DFT results

ordered Cd0.25Zn0.75S (11-20) surface (R3m, no. 160), film thickness 7.7 Å by PET-OMAD-S+D3(BJ) (machine-learned potential) → surface formation energy 0.67 J m⁻²
Ru4Rh (P-3m1), (10-11) surface, 9.3 Å film by HISS (remark: doubtful: it includes the strain energy of another functional's geometry) → surface formation energy 3.41 J m⁻²
TaCo2Ni (0001) surface (R-3m, no. 166), film thickness 18.5 Å by GGA-PBEsol → surface formation energy 3.17 J m⁻²
Ti2NbAl9 (001) surface (Immm, no. 71), film thickness 17.2 Å by r2SCAN+rVV10+SOC (remark: doubtful: it includes the strain energy of another functional's geometry) → surface formation energy 2.15 J m⁻²
ordered AlP0.4As0.6 (100) surface (C2, no. 5), film thickness 8.8 Å by r2SCAN+D4 → surface formation energy 1.78 J m⁻²
CuBi3O6 (P2/m), (110) surface, 6.3 Å film by GGA-PBEsol → surface formation energy 0.36 J m⁻²
Cu5Al (10-10) surface (P-62m, no. 189), film thickness 11.5 Å by vdW-DF3-opt2 (remark: doubtful: it includes the strain energy of another functional's geometry) → surface formation energy 1.89 J m⁻²
AuCu3-type YbSn3 (111) surface, film thickness 10.7 Å by BEEF-vdW (remark: doubtful: it includes the strain energy of another functional's geometry) → surface formation energy 0.50 J m⁻²
LiFeAl2O6 (010) surface (C2/m, no. 12), film thickness 8.4 Å by r2SCAN meta-GGA (remark: not the ground state) → surface formation energy 1.54 J m⁻²
YAu3Ga2 (100) surface (C2/m, no. 12), film thickness 22.9 Å by HSE06 hybrid DFT (remark: doubtful: it includes the strain energy of another functional's geometry) → surface formation energy 1.08 J m⁻²
ordered AlAs0.6Sb0.4 (11-20) surface (R3m, no. 160), film thickness 8.3 Å by HSE06 hybrid DFT → surface formation energy 0.65 J m⁻²
Pt2Ag3 (R-3m), (10-11) surface, 7.2 Å film by r2SCAN+SOC (remark: doubtful: it includes the strain energy of another functional's geometry) → surface formation energy 1.48 J m⁻²